Computed values

Compound; System; Functional; Remark; XPS chemical shift of Ru 3d5/2 from the substrate component [eV]
bare, unpassivated (110) RuAl; "surface Ru atom (bonded to 6 Al and 4 Ru, and to C and Ga of the adsorbate; 0.2 Å above the adsorbate-free surface's top heavy atom) beside intact adsorbed GaEt3, coverage 1.00 per nm²"; PBEsol ΔSCF on r2SCAN+rVV10 geometries; "its lab check passed, but had no case like this; partly dissociated, with a bond stretched by over 18%; at best metastable, as a reacted form is lower"; 0.24